Computed values

* fluorite calcium difluoride, K_Ca center, dopant: K, 6.25%: r²SCAN (remark: doubtful: the moment doesn't fit the electron count, so bands are partly filled on this k-mesh) M_tot per cell 0.797 Bohr magnetons, max. atomic spin moment ms 0.047 Bohr magnetons
* TiPt3Te8 (space group P-3m1), neutral Te vacancy (site 1 of 4), 36-atom cell, from the pure elements: HSE06+D3(BJ) (remark: doubtful: it includes the strain energy of another functional's geometry) formation energy E_f 2.26 eV
* RbCuO2 (space group #15), potassium substituting for rubidium, 1 out of 8: HSE theoretical largest energy gap near the Fermi level 2.983 eV, theoretical energy of the lowest unoccupied state relative to the highest occupied state 2.983 eV
* SnWS₄, 2D sheet: HSEsol (remark: doubtful) electronic density of states near the Fermi level (within about 0.4 eV) 0.282 states/eV per atom
* cubic trivanadium silicide, Pb_Si center, dopant: Pb, 25%: HSEsol electronic density of states near the Fermi level (within about 0.4 eV) 0.739 states/eV per atom
* Co₅Hf₄Y (space group P4/mmm): MACE-MPA-0 (machine-learned potential) bulk modulus 124 GPa
* (010)-oriented AlPtY surface (space group Pnma), d_slab = 6.6 Å: MACE-MPA-0 (machine-learned potential) surface energy per unit area 1.31 J/m²
* Bi₂Ge₃O₉ (space group P6₃/m): HISS theoretical largest energy gap near the Fermi level 5.213 eV, theoretical energy of the lowest unoccupied state relative to the highest occupied state 5.213 eV
* AgAu₂Pd₉ (space group P4/mmm), Co_Au center, site fraction 1/4: GGA-PBEsol electronic density of states near the Fermi level (within about 0.4 eV) 1.189 states/eV per atom, electron spin polarization in an energy window around EF -17.87 %, max. atomic spin moment ms 2.206 Bohr magnetons
* (101)-oriented YB₂C₂ surface (space group I4/mcm), d_slab = 10.6 Å: TASK electronic density of states near the Fermi level (within about 0.2 eV) 0.177 states/eV per atom
* Ag₂Pd₇Ba₃ (space group C2/m): BLYP electronic density of states near the Fermi level (within about 0.4 eV) 0.288 states/eV per atom
* SrSb₂Se₄ (space group Fdd2), V_Sr[0] center, vs. pure elements, 28 atoms/cell: r²SCAN (remark: doubtful) formation energy E_f 5.30 eV
* Al₃Pt₂ (space group P3̄m1), Sn_Al center (11-fold site), site fraction 1/27: HSE (remark: doubtful: it includes the strain energy of another functional's geometry) substitution energy E_sub 1.30 eV
* TlKCl₂ (space group R3̄m), V_Tl[0] center, 28-atom simulation cell: GGA-PBEsol theoretical largest energy gap near the Fermi level 3.688 eV, theoretical energy of the lowest unoccupied state relative to the highest occupied state 0.000 eV
* Rb2GeCl4Br2 (space group I4/mmm): HSE theoretical largest energy gap near the Fermi level 2.620 eV, theoretical energy of the lowest unoccupied state relative to the highest occupied state 2.618 eV
* Au7AgGa2Sb2 (space group I4/mmm), neutral C interstitial, 24-atom cell, from the pure elements: GGA-PBEsol formation energy E_f 3.09 eV